Computed values

[r2SCAN] AcGaO6SrTi [F-43m], gap: own, wavelength: 266, thickness: 500: calculated Kane energy of the transition across the least direct gap = 0.00 eV
[r2SCAN] AgAuBeSiTe4 (110) surface [I-4]: surface energy = 0.39 J/m²
[r2SCAN] Ge2O6Pd [P42/mnm], temperature: 300, grain: 20: lattice thermal conductivity in its best direction at 300 K by the Boltzmann equation in r2SCAN = 51.73 W/(m K), mean lattice thermal conductivity with one isotope of each element at 300 K by the Boltzmann equation in r2SCAN = 41.82 W/(m K), share of the heat-carrying phonons' scattering that is by four-phonon collisions at 300 K by the Boltzmann equation in r2SCAN = 4.6 %, free path beyond which half of the heat is carried at 300 K by the Boltzmann equation in r2SCAN = 78.8 nm, lattice thermal conductivity along a at 300 K by the Boltzmann equation in r2SCAN = 33.03 W/(m K), lattice thermal conductivity along b at 300 K by the Boltzmann equation in r2SCAN = 33.03 W/(m K)
[HSE06] orthorhombic GeTe: calculated least direct gap = 0.53 eV
[r2SCAN] Be6O8Si [I-42m]: formation energy = -2.93 eV per atom
[r2SCAN] F2KNbO2 [Ama2]: calculated least direct gap = 2.91 eV
[r2SCAN] Ga2Al3 intermetallic [R-3m]: formation energy = 0.04 eV per atom
[Boltzmann equation in PET-MAD, on a structure that the potential relaxed and DFT didn't] HfPt2Be8 intermetallic [R3m], temperature: 300: share of the lattice thermal conductivity that is tunnelling between modes at 300 K by the Boltzmann equation in a learned potential = 4.26 %, share of the heat-carrying phonons' scattering that is by four-phonon collisions at 300 K by the Boltzmann equation in a learned potential = 6.1 %, free path beyond which half of the heat is carried at 300 K by the Boltzmann equation in a learned potential = 51.6 nm, lattice thermal conductivity along a at 300 K by the Boltzmann equation in a learned potential = 5.47 W/(m K), lattice thermal conductivity along b at 300 K by the Boltzmann equation in a learned potential = 5.47 W/(m K), lattice thermal conductivity along c at 300 K by the Boltzmann equation in a learned potential = 4.95 W/(m K)
[r2SCAN+D4] SiTe [Cmc21], (010) surface: surface energy = 0.13 J/m²
[HSE06] copper beryllium telluride Cu2Be13Te14 [Pm], temperature: 300: lattice thermal conductivity along c at 300 K by the Boltzmann equation in HSE06 = 2.06 W/(m K)
[r2SCAN] Ta3WO [P4/mmm]: net magnetic moment = 0.00 μB per atom
[r2SCAN with independent particles and HSE06's gap, at long wavelengths] Ca2AgO3 [C2/c]: long-wave birefringence by independent particles = 0.237, long-wave refractive index by independent particles = 2.49